Calculated properties

compound  system  functional  remark  ⁷¹Ga QCC (C_Q) [MHz]  EFG asymmetry parameter η
melt-quenched amorphous InGaZnO$_4$ (quench rate 270 K/ps)  Ga atom (bonded to 5 O; to 4 O without the defect; 2.63 Å from the defect) at interstitial H (charge +1; as a hydroxyl; nearest metals Ga at 2.6 Å, Zn at 2.7 Å, In at 2.7 Å, In at 3.0 Å and In at 3.0 Å)  DFT-r2SCAN  such values missed their lab check; a learned potential made the glass; includes a lasting rearrangement of the glass  7.4  0.61